- gas-phase dissociative electron attachment e⁻ + SiF2(SMe) → SiF(SMe) + F⁻: CCSD(T)//ωB97X-D3(BJ) (remark: not checked against measurements) thermochemical threshold energy at 0 K 1.27 eV
- ionizing collision of an electron with a free InClI molecule producing InCl + I⁺ + 2e: CCSD(T)//ωB97X-D3(BJ) (remark: not checked against measurements) thermochemical threshold energy at 0 K 10.99 eV
- the gas-phase dissociative electron attachment e⁻ + CuCl(PF3) → Cu(PF3)⁻ + Cl: r2SCAN-D4//ωB97X-D3(BJ) (remark: not checked against measurements) thermochemical threshold energy at 0 K 3.66 eV
- gas-phase dissociative electron attachment e⁻ + GeH3Me → GeH3⁻ + CH3: B2GP-PLYP-D3(BJ)//ωB97X-D3(BJ) (remark: not checked against measurements) thermochemical threshold energy at 0 K 1.76 eV
- NH₂⁻ formation from HfCl₂(NH₂)₂ by gas-phase DEA with loss of neutral HfCl₂(NH₂): r2SCAN-D4//ωB97X-D3(BJ) (remark: not checked against measurements) thermochemical threshold energy at 0 K 3.90 eV
- gas-phase dissociative electron attachment e⁻ + Zr(OEt)2 → Zr(OEt)⁻ + OEt: r2SCAN-D4//ωB97X-D3(BJ) (remark: not checked against measurements; a ground state's spin is unsure; a structure keeps a stray imaginary mode) thermochemical threshold energy at 0 K 4.34 eV
- electron-impact dissociative attachment of HfCl(OH) gas forming Hf(OH) and Cl⁻: PBE0-D3(BJ)//ωB97X-D3(BJ) (remark: not checked against measurements; the spin-orbit correction may lower a closed shell slightly too much) thermochemical threshold energy at 0 K 1.57 eV
- electron-induced dipolar dissociation of gaseous GeH₃Br into Br⁻ and GeH₃⁺: CCSD(T)//ωB97X-D3(BJ) (remark: not checked against measurements) thermochemical threshold energy at 0 K 8.18 eV
- the gas-phase dissociative electron attachment e⁻ + GaMe(NHMe) → GaMe + NHMe⁻: B2GP-PLYP-D3(BJ)//ωB97X-D3(BJ) (remark: not checked against measurements) thermochemical threshold energy at 0 K 1.51 eV
- gas-phase dissociative electron attachment e⁻ + Ir(EtCp)(C2H4) → Ir(C2H4) + EtCp⁻: ωB97M-V//ωB97X-D3(BJ) (remark: not checked against measurements) thermochemical threshold energy at 0 K 2.28 eV
- the gas-phase dissociative electron attachment e⁻ + GaEt3 → GaEt2⁻ + C2H5: CCSD(T)//ωB97X-D3(BJ) (remark: not checked against measurements) thermochemical threshold energy at 0 K 1.94 eV
- gas-phase ion-pair formation e⁻ + APTES → CH3CH2OSi(O)(OCH2CH3)CH2CH2CH2NH2⁺ (rearranged) + C2H5⁻ + e⁻, parent molecule: (3-aminopropyl)triethoxysilane: r2SCAN-D4//ωB97X-D3(BJ) (remark: not checked against measurements) thermochemical threshold energy at 0 K 8.18 eV
- gas-phase ion-pair formation e⁻ + MoCp(OH) → MoCp⁺ + OH⁻ + e⁻: ωB97M-V//ωB97X-D3(BJ) (remark: not checked against measurements) thermochemical threshold energy at 0 K 9.38 eV
- the gas-phase ion-pair formation e⁻ + SiCl(OMe)3 → SiCl(OMe)2⁻ + OCH3⁺ (rearranged) + e⁻: B2GP-PLYP-D3(BJ)//ωB97X-D3(BJ) (remark: not checked against measurements) thermochemical threshold energy at 0 K 10.45 eV
- the gas-phase ion-pair formation e⁻ + PbO2 → PbO⁺ + O⁻ + e⁻: r2SCAN-D4//ωB97X-D3(BJ) (remark: not checked against measurements) thermochemical threshold energy at 0 K 9.50 eV
- process SnClI₂(g) + e⁻ → SnI₂⁺(g, rearranged) + Cl(g) + 2e⁻: PBE0-D3(BJ)//ωB97X-D3(BJ) (remark: not checked against measurements) thermochemical threshold energy at 0 K 10.80 eV
- gas-phase dissociative electron attachment e⁻ + Mo(NtBu)2Me → Mo(NtBu)Me + NtBu⁻: ωB97M-V//ωB97X-D3(BJ) (remark: not checked against measurements; the double hybrid and the other functionals disagree) thermochemical threshold energy at 0 K 4.37 eV
- gas-phase dissociative electron attachment e⁻ + InH(NEtMe) → In(NEtMe) + H⁻: PBE0-D3(BJ)//ωB97X-D3(BJ) (remark: not checked against measurements) thermochemical threshold energy at 0 K 0.47 eV
- the gas-phase dissociative electron attachment e⁻ + Si(SiH3)F → SiF + SiH3⁻: B2GP-PLYP-D3(BJ)//ωB97X-D3(BJ) (remark: not checked against measurements) thermochemical threshold energy at 0 K 1.10 eV
- the gas-phase ion-pair formation e⁻ + AlF3(NHMe2) → AlF2(NHMe2)⁺ + F⁻ + e⁻: B2GP-PLYP-D3(BJ)//ωB97X-D3(BJ) (remark: not checked against measurements) thermochemical threshold energy at 0 K 9.76 eV
- gas-phase dipolar dissociation e⁻ + YBr → Y⁺ + Br⁻ + e⁻: r2SCAN-D4//ωB97X-D3(BJ) (remark: not checked against measurements; a ground state's spin is unsure) thermochemical threshold energy at 0 K 7.15 eV
- the gas-phase ion-pair formation e⁻ + BF3(OMe2) → BF3⁻ + Me2O⁺ + e⁻: PBE0-D3(BJ)//ωB97X-D3(BJ) (remark: not checked against measurements) thermochemical threshold energy at 0 K 10.57 eV
- gas-phase ion-pair formation e⁻ + BCl(NEt2) → BCl⁻ + NEt2⁺ (rearranged) + e⁻: CCSD(T)//ωB97X-D3(BJ) (remark: not checked against measurements) thermochemical threshold energy at 0 K 8.79 eV
- gas-phase dissociative ionization e⁻ + AlH(OiPr) → AlH + OiPr⁺ (rearranged) + 2 e⁻: r2SCAN-D4//ωB97X-D3(BJ) (remark: not checked against measurements) thermochemical threshold energy at 0 K 9.32 eV
- electron-impact dissociative attachment of WClBr₃ gas forming WClBr₂ and Br⁻: ωB97M-V//ωB97X-D3(BJ) (remark: not checked against measurements) thermochemical threshold energy at 0 K -0.10 eV
- OCH₂CF₃⁺ (rearranged structure) + SiF₃⁻ ion-pair channel of electron collisions with SiF₃(OCH₂CF₃) in the gas phase: r2SCAN-D4//ωB97X-D3(BJ) (remark: not checked against measurements) thermochemical threshold energy at 0 K 10.84 eV
- electron-induced dipolar dissociation of gaseous CrH₂ into H⁻ and CrH⁺: CCSD(T)//ωB97X-D3(BJ) (remark: not checked against measurements) thermochemical threshold energy at 0 K 9.00 eV
- electron-impact dissociative attachment of YCl₂I gas forming YClI and Cl⁻: CCSD(T)//ωB97X-D3(BJ) (remark: not checked against measurements) thermochemical threshold energy at 0 K 1.80 eV
- gas-phase dissociative ionization e⁻ + EtOH → CH2CH2OH⁺ (rearranged) + H + 2 e⁻, parent molecule: ethanol: PBE0-D3(BJ)//ωB97X-D3(BJ) thermochemical threshold energy at 0 K 10.57 eV
- gas-phase dissociative ionization e⁻ + Si(NMe2)(OH) → Si(OH) + NMe2⁺ + 2 e⁻: PBE0-D3(BJ)//ωB97X-D3(BJ) (remark: not checked against measurements; a ground state's spin is unsure; the ion is taken intact, though it has a lower isomer) thermochemical threshold energy at 0 K 12.54 eV
- the gas-phase dissociative electron attachment e⁻ + HfCpBr3 → HfCpBr2 + Br⁻: PBE0-D3(BJ)//ωB97X-D3(BJ) (remark: not checked against measurements) thermochemical threshold energy at 0 K 1.06 eV
- the gas-phase dissociative ionization e⁻ + CoCp(C2H4)2 → Co(C2H4)2 + Cp⁺ + 2 e⁻: r2SCAN-D4//ωB97X-D3(BJ) (remark: not checked against measurements; the double hybrid and the other functionals disagree) thermochemical threshold energy at 0 K 11.16 eV